DFT results

LaPdIn6 [P4/mmm, No. 123]; r2SCAN meta-GGA; 450 nm reflectance: 66 %; 550 nm reflectance: 63 %; 633 nm reflectance: 61 %; 650 nm reflectance: 61 %
HfCoRu2B [P4/mmm, No. 123]; r2SCAN meta-GGA; 450 nm reflectance: 51 %; 550 nm reflectance: 48 %; 633 nm reflectance: 47 %; 650 nm reflectance: 47 %
Ca2PaRh2 [C2/c, No. 15]; r2SCAN meta-GGA; 450 nm reflectance: 46 %; 550 nm reflectance: 43 %; 633 nm reflectance: 50 %; 650 nm reflectance: 51 %
Au2PdAl [Cmcm]; r2SCAN meta-GGA; 450 nm reflectance: 53 %; 550 nm reflectance: 61 %; 633 nm reflectance: 66 %; 650 nm reflectance: 66 %